Calculated properties

La3InSn6 (space group Cmmm, No. 65) | DFT (r2SCAN) | reflectance (λ = 450 nm) 57 % | reflectance (λ = 550 nm) 57 % | reflectance (λ = 633 nm) 60 % | reflectance (λ = 650 nm) 60 %
Zr5Mn4Ir (space group P4/mmm) | DFT (r2SCAN) | reflectance (λ = 450 nm) 52 % | reflectance (λ = 550 nm) 61 % | reflectance (λ = 633 nm) 64 % | reflectance (λ = 650 nm) 63 %
PrCoSi (space group P4/nmm, No. 129) | DFT (r2SCAN) | reflectance (λ = 450 nm) 37 % | reflectance (λ = 550 nm) 50 % | reflectance (λ = 633 nm) 48 % | reflectance (λ = 650 nm) 47 %
RuAgZn2 (space group P4/mmm, No. 123) | DFT (r2SCAN) | reflectance (λ = 450 nm) 43 % | reflectance (λ = 550 nm) 44 % | reflectance (λ = 633 nm) 52 % | reflectance (λ = 650 nm) 53 %
Zn2Ga8Al (space group C2/m, No. 12) | DFT (r2SCAN) | reflectance (λ = 450 nm) 80 % | reflectance (λ = 550 nm) 77 % | reflectance (λ = 633 nm) 75 % | reflectance (λ = 650 nm) 74 %
CaCo2BP (space group I4mm, No. 107) | DFT (r2SCAN) | reflectance (λ = 450 nm) 38 % | reflectance (λ = 550 nm) 55 % | reflectance (λ = 633 nm) 51 % | reflectance (λ = 650 nm) 52 %
Rh4Pt (space group Immm) | DFT (r2SCAN) | reflectance (λ = 450 nm) 77 % | reflectance (λ = 550 nm) 81 % | reflectance (λ = 633 nm) 82 % | reflectance (λ = 650 nm) 82 %
Mo3Al4Ge2 (space group C2, No. 5) | DFT (r2SCAN) | reflectance (λ = 450 nm) 44 % | reflectance (λ = 550 nm) 41 % | reflectance (λ = 633 nm) 44 % | reflectance (λ = 650 nm) 44 %